| compound | space group | theory | net magnetic moment μ [μB/atom] |
|---|---|---|---|
| CuCo2Ni | I-4m2 | HSE12 | 1.21 |
| SrMnSO6 | P312 | r²SCAN | 0.33 |